- Cu2Ca3O5 in Immm, orthorhombic: PBEsol+DMFT largest paramagnetic-state d-shell local moment at long times 0.509 μ_B, maximum instantaneous local moment of a d shell 0.858 μ_B
- ZnLa2BaO5 in I4/mcm, tetragonal, Au on the Zn site, 1 in every 4 substituted: PBEsol+D3(BJ) total spin moment m_s of the cell 1 μ_B, maximum local spin moment 0.308 μ_B
- LaAg6Al6 in C2/m, neutral B interstitial, 26-atom cell: PBEsol density of states within about 0.4 eV of the Fermi energy 0.292 states/eV per atom
- Cu2BaO2 in I41/amd, tetragonal, Br on the O site, 1 in every 12 substituted: r2SCAN (remark: doubtful: the moment doesn't fit the electron count, so bands are partly filled on this k-mesh) total spin moment m_s of the cell 0.774 μ_B, maximum local spin moment 0.138 μ_B